First-principles data

At the AM05 level, WCu (No. 129) (remark: doubtful: it includes the strain energy of another functional's geometry) shows an enthalpy of formation of 0.34 eV atom⁻¹.

At the GGA-PBE level, InAlN2 (I-42d) shows an enthalpy of formation of -0.59 eV atom⁻¹.

At the r²SCAN level, HfZr6VN8 (P2/m) (remark: doubtful) shows an average volume per atom of 11.7 Å³ per atom.

According to GGA-PBE, a 2D slab of PtSe2 (ε_biax = +1% in plane) has an average nearest-neighbor distance of 2.536 Å, a thickness d from the bottommost to the topmost atom of 2.576 Å, a minimum first-shell distance around Pt of 2.536 Å and a maximum first-shell Pt–neighbour separation r_max of 2.536 Å.